DFT results

Formula & System & Method & Remark & Oxygen-17 quadrupolar coupling C_Q [MHz] \\
\hline
a-InGaZnO4 at a low density of 5.24 g/cm³ & O atom (bonded to 1 In, 1 Ga and 1 Zn; 3.31 Å from the defect) at an O vacancy (charge 0; the missing O was bonded to 1 In, 1 Ga and 2 Zn; nearest metals Ga at 1.5 Å, In at 1.9 Å, Zn at 2.4 Å, Zn at 2.5 Å and Zn at 3.6 Å) & HSE06 on r²SCAN geometries & such values missed their lab check; a learned potential made the glass & 4.27 \\